When Heusler TaRu2Al (Fm-3m) is calculated with HSE06 (remark: doubtful), the theoretical E$_g$ (direct) is 0.911 eV.